cubic Y2O3, v_O-H_i pair, charge -1, C1 symmetry by r2SCAN → average H–Y bond length over 4 bonds to the defect H 2.301 Å, total spin magnetic moment 0 μ_B